Computed values

formula & space group & system & functional & result \\
\hline
Al$_2$AsPO$_8$ & I$\bar{4}$, #82 & -1.2% biaxial strain in the (001) plane & DFT-PBEsol & strain energy 0.815 meV atom⁻¹; mean biaxial stress (tension positive) -0.387 GPa \\
MgHfZr2 & Pmm2 & at 8 GPa & DFT-PBEsol & D(E) averaged from about 0.2 eV below to about 0.2 eV above E$_F$ 1.037 states/eV per atom; average band velocity magnitude at E$_F$ 2.239 10⁵ m/s \\